| Crystal | Case | Theory | Remark | E_B(Ru 3d5/2) (E_F = 0, calibrated to one experimental line) [eV] | Ru 3d5/2 binding energy shift relative to the substrate peak [eV] |
|---|---|---|---|---|---|
| (2×2)-O/Ru(0001) (0.25 ML, hcp hollow) | surface Ru atom (bonded to 9 Ru, and to N of the adsorbate; 1.1 Å below the adsorbate-free surface's top heavy atom; one of 2 alike) beside intact adsorbed Mo(NtBu)2(NMe2)2, θ = 0.57 nm⁻² | PBEsol ΔSCF on r2SCAN+rVV10 geometries | its lab check passed, but had no case like this | 279.73 | -0.26 |